Computed values

We ran r²SCAN+rVV10 on amorphous Ta79La14Al7 oxide (remark: a learned potential made the glass) and found that its harmonic heat capacity (100 K) is 0.135 J/(g K), its harmonic heat capacity (150 K) is 0.195 J/(g K), its harmonic heat capacity (200 K) is 0.241 J/(g K), its harmonic heat capacity (250 K) is 0.276 J/(g K), its harmonic heat capacity (300 K) is 0.303 J/(g K) and its harmonic heat capacity (400 K) is 0.339 J/(g K). We ran r²SCAN+rVV10 on 71.4SiO2–9.9Al2O3–12.1TiO2–6.6ZrO2 glass (mol%) (remark: a learned potential made the glass) and found that its harmonic heat capacity (100 K) is 0.254 J/(g K), its harmonic heat capacity (150 K) is 0.399 J/(g K), its harmonic heat capacity (200 K) is 0.519 J/(g K), its harmonic heat capacity (250 K) is 0.619 J/(g K), its harmonic heat capacity (300 K) is 0.701 J/(g K) and its harmonic heat capacity (400 K) is 0.823 J/(g K). When Si64C26O10 glass (ρ = 2.358 g/cm³) is calculated with r²SCAN+rVV10 (remark: a learned potential made the glass), the harmonic heat capacity (100 K) is 0.244 J/(g K), the harmonic heat capacity (150 K) is 0.418 J/(g K), the harmonic heat capacity (200 K) is 0.560 J/(g K), the harmonic heat capacity (250 K) is 0.669 J/(g K), the harmonic heat capacity (300 K) is 0.754 J/(g K) and the harmonic heat capacity (400 K) is 0.868 J/(g K). We ran r²SCAN on glassy Fe61B24Si15 (remark: a learned potential made the glass) and found that its harmonic heat capacity (100 K) is 0.232 J/(g K), its harmonic heat capacity (150 K) is 0.347 J/(g K), its harmonic heat capacity (200 K) is 0.422 J/(g K), its harmonic heat capacity (250 K) is 0.472 J/(g K), its harmonic heat capacity (300 K) is 0.505 J/(g K) and its harmonic heat capacity (400 K) is 0.545 J/(g K). We ran r²SCAN+rVV10 on Sb33Ge32S35 glass (remark: a learned potential made the glass) and found that its harmonic heat capacity (100 K) is 0.215 J/(g K), its harmonic heat capacity (150 K) is 0.263 J/(g K), its harmonic heat capacity (200 K) is 0.289 J/(g K), its harmonic heat capacity (250 K) is 0.303 J/(g K), its harmonic heat capacity (300 K) is 0.312 J/(g K) and its harmonic heat capacity (400 K) is 0.321 J/(g K). We ran r²SCAN+rVV10 on amorphous Ge36Te42Se22 (remark: a learned potential made the glass) and found that its harmonic heat capacity (100 K) is 0.192 J/(g K), its harmonic heat capacity (150 K) is 0.222 J/(g K), its harmonic heat capacity (200 K) is 0.236 J/(g K), its harmonic heat capacity (250 K) is 0.243 J/(g K), its harmonic heat capacity (300 K) is 0.247 J/(g K) and its harmonic heat capacity (400 K) is 0.251 J/(g K). When amorphous Fe56B22P22 is calculated with r²SCAN (remark: a learned potential made the glass), the harmonic heat capacity (500 K) is 0.573 J/(g K) and the harmonic heat capacity (600 K) is 0.586 J/(g K). When amorphous In57Ga33Sn10 oxide is calculated with r²SCAN+rVV10 (remark: a learned potential made the glass), the harmonic heat capacity (500 K) is 0.458 J/(g K) and the harmonic heat capacity (600 K) is 0.472 J/(g K).